formula & space group & functional & remark & result \\
\hline
AuSb5Ti3 & #11 & r2SCAN+rVV10 & the magnetic order is undecided & maximum on-site magnetic moment 0.38 Bohr magnetons; lowest energy among non-FM spin configurations, referenced to FM -1 meV per magnetic atom \\
BiSc3O6 & P21/c & r2SCAN+rVV10 & - & atomic volume 12.9 Å^3/atom \\
AsCrCs & #129 & r2SCAN & - & E_form -0.41 eV atom⁻¹ \\
Bi2NaO6Sb & #60 & r2SCAN+rVV10 & - & atomic volume 15.0 Å^3/atom \\